{"formula": "TaN", "sg": "P-6m2", "case": "Sc on Ta's site", "xc": "optB86b-vdW on r2SCAN geometries", "remark": "not checked against measurements", "heat of solution of scandium (references: bulk Sc and bulk Ta) [eV]": -0.18}